Simulation summary

| crystal | symmetry | system | functional | remark | result |
|---|---|---|---|---|---|
| tetragonal (P42/nmc) Hf0.5Zr0.5O2 with Ce on 12.5% of the cation sites | - | clamped to the polar phase's (001) plane at -2% biaxial strain, in its own lowest orientation, one quasi-random Hf14Zr14Ce4O64 cell | DFT (LDA) | not checked against measurements | calculated band gap (counting any defect levels) 2.4 eV |
| AlHF* → AlF* + H* on W(110) | - | - | harmonic transition-state theory on RPBE//rev-vdW-DF2 | - | log10 of the forward rate constant in s⁻¹ (200 °C) 12.7; log10 of the forward rate constant in s⁻¹ (300 °C) 12.8; log10 of the forward rate constant in s⁻¹ (400 °C) 12.9; log10 of the backward rate constant in s⁻¹ (300 °C, per site at unit coverages) 11.4 |
| LaSn intermetallic | Cmcm | r2SCAN structure, axes c < a < b | HSE06 + Boltzmann transport with a constant mean free path | not checked against measurements | transverse orbital magnetoresistance Δρ/ρ (averaged over three axes, with field times mean free path at 100 T nm) 0.95 %; transverse orbital magnetoresistance Δρ/ρ (averaged over three axes, with field times mean free path at 1000 T nm) 37 %; longitudinal orbital magnetoresistance Δρ/ρ (averaged over three axes, with field times mean free path at 100 T nm) 0.53 %; longitudinal orbital magnetoresistance Δρ/ρ (averaged over three axes, with field times mean free path at 1000 T nm) 23 % |
| an isolated pair of neutral Si and Mo atoms | - | lowest electronic state found, spin-unrestricted | scalar-relativistic PBE0 | unlike r2SCAN's | net number of unpaired spins (0.35 Å apart) 0.00; net number of unpaired spins (1.3 Å apart) 2 |